DFT results

According to r2SCAN+rVV10, the reaction SiH3* → SiH2* + H* (decomposition of an adsorbed fragment; the group's H moves to a surface Si atom that is bonded to its site, and its Si atom bonds to a surface Si atom that is bonded to its site) at neighbouring atoms of two dimers in one row (Si-SiH3 and Si-H) on otherwise unpassivated Si(001)-(2×1) (2.36 nm² slab cell) (remark: not checked against measurements; a state with two lone dangling bonds may have a lower, spin-polarized form) has a reaction energy ΔE of -0.19 eV. According to rev-vdW-DF2//r2SCAN+rVV10, the reaction MoO2Cl2 → MoO2Cl* + Cl* at a full inhibitor layer of butanethiol (bound by BuSH → C4H9S* + H*; 5.1 per nm²), less one molecule per cell, on clean (001) surface of C54-type TiSi<sub>2</sub> (lateral cell area: 1.57 nm²) (remark: not checked against measurements; other bonds change too; the slab has a lower form) has a reaction energy from the separated reactants to the adsorbed products of -2.08 eV.